Calculated properties

Within vdW-DF-cx, WAs (Pnma) is found to have a density of states within about 0.2 eV of the Fermi level of 0.483 states/eV per atom.
La4Au3Zn (No. 25) was studied in HSE06 hybrid DFT, where its density of states within about 0.2 eV of the Fermi level equals 0.654 states/eV per atom.
YSc2S3 (P-3m1) (-2% uniaxial strain along [11-20]) was studied in r2SCAN meta-GGA, where its density of states within about 0.2 eV of the Fermi level equals 0.472 states/eV per atom, its energy relative to the unstrained cell equals 2.646 meV/atom and its uniaxial stress, positive in tension equals -2.179 GPa.
In2Ag2Sn3 (I4/mmm) was studied in DFT (PBEsol), where its density of states within about 0.2 eV of the Fermi level equals 0.400 states/eV per atom.
Within DFT-LDA, Ti2Co3NiSiGe3 (No. 1) (+2% uniaxial strain parallel to [100]) is found to have a density of states within about 0.2 eV of the Fermi level of 0.814 states/eV per atom.
Within WC, Fe (elemental iron) (No. 225) is found to have a density of states within about 0.2 eV of the Fermi level of 1.606 states/eV per atom, a mean Fermi velocity of 3.787 10⁵ m/s and a spin polarisation near the Fermi level of -9.12 %.
Within PBEsol+SOC, Cr5Ir (No. 123) (at 2 GPa) (remark: doubtful: the average over energy may be far from the value at the Fermi level itself, and can even change the other way) is found to have a density of states within about 0.2 eV of the Fermi level of 1.009 states/eV per atom.
Within r2SCAN meta-GGA, NpP (P-6m2) is found to have a density of states within about 0.2 eV of the Fermi level of 1.617 states/eV per atom, a mean Fermi velocity of 1.488 10⁵ m/s, a spin polarisation near the Fermi level of 94.84 %, a largest spin moment on one atom of 3.523 μB and an energy relative to the rocksalt structure of 359.3 meV/atom. In the lab, NpP (NaCl type, Fm-3m) shows an ordered moment of 2.3 μB (for Np, larger of two moments in 3+3- structure).
Sc2InTe (No. 160) was studied in optB88-vdW, where its density of states within about 0.2 eV of the Fermi level equals 0.856 states/eV per atom and its mean Fermi velocity equals 2.454 10⁵ m/s.
Within WC, TaMo2S4 (No. 12) (constrained to the VMo2S4 lattice) is found to have a density of states within about 0.2 eV of the Fermi level of 0.544 states/eV per atom.
Within DFT-LDA, Nb5Mn4Ru (No. 123) (biaxially strained by +3% in the (001) plane) (remark: doubtful: the average over energy may be far from the value at the Fermi level itself, and can even change the other way) is found to have a density of states within about 0.2 eV of the Fermi level of 0.672 states/eV per atom.
Within DFT (PBEsol), Ta6W (No. 148) is found to have a density of states within about 0.2 eV of the Fermi level of 1.108 states/eV per atom.
Within HSE03, WC2 (No. 166) (constrained to the WB2 lattice) is found to have a density of states within about 0.2 eV of the Fermi level of 0.271 states/eV per atom and a mean Fermi velocity of 8.692 10⁵ m/s.
Ti3Pb (No. 63) was studied in HSE06 hybrid DFT, where its density of states within about 0.2 eV of the Fermi level equals 0.658 states/eV per atom.
Ti3AuIn2 (No. 123) (+3% biaxial (001) strain at constant perpendicular cell length) was studied in r2SCAN meta-GGA, where its density of states within about 0.2 eV of the Fermi level equals 0.900 states/eV per atom, its energy relative to the unstrained cell equals 23.91 meV/atom and its mean in-plane stress, positive in tension equals 6.891 GPa.
Within r2SCAN meta-GGA, ordered Ba0.75Sr0.25Mg (No. 123) is found to have a density of states within about 0.2 eV of the Fermi level of 0.822 states/eV per atom.
Mo2IrAg2Pt3 (No. 25) was studied in vdW-DF-C09, where its density of states within about 0.2 eV of the Fermi level equals 0.956 states/eV per atom.
Within rVV10, CoNi2CuSn4 (P3m1) (+1.12% shear strain between [0001] and [11-20]) is found to have a density of states within about 0.2 eV of the Fermi level of 0.588 states/eV per atom.
ordered GaAs0.8Sb0.2 (No. 166) (constrained to the In5As4Sb lattice) was studied in r2SCAN meta-GGA (remark: doubtful), where its density of states within about 0.2 eV of the Fermi level equals 0.419 states/eV per atom.
Within DFT-LDA, Mo3Se4 (No. 166) (remark: not the ground state; doubtful: a missing or small moment may come from starting with too little spin, or none) is found to have a density of states within about 0.2 eV of the Fermi level of 1.405 states/eV per atom and a largest spin moment on one atom of 0.000 μB.
Cu2CoPbSe4 (No. 121) was studied in revTPSS, where its density of states within about 0.2 eV of the Fermi level equals 0.395 states/eV per atom, its spin polarisation near the Fermi level equals 17.71 % and its largest spin moment on one atom equals 2.029 μB.
Sr5La (P4/mmm) was studied in DFT (PBEsol), where its density of states within about 0.2 eV of the Fermi level equals 1.390 states/eV per atom, its shear modulus (Hill average) equals 7.71 GPa, its Young's modulus (Hill average) equals 19.65 GPa, its elastic constant C11 equals 29.05 GPa, its elastic constant C12 equals 1.34 GPa and its elastic constant C13 equals 12.71 GPa.
Within DFT (PBEsol), Hf2Cu2GeSiSb2 (P-4m2) is found to have a density of states within about 0.2 eV of the Fermi level of 0.214 states/eV per atom, a shear modulus (Hill average) of 51.41 GPa, a Young's modulus (Hill average) of 134.3 GPa, an elastic constant C11 of 192.6 GPa, an elastic constant C12 of 92.60 GPa and an elastic constant C13 of 91.84 GPa.
Within r2SCAN meta-GGA, AgCu3 (Pmmn) (on the lattice of AgAl3) is found to have a density of states within about 0.2 eV of the Fermi level of 0.340 states/eV per atom.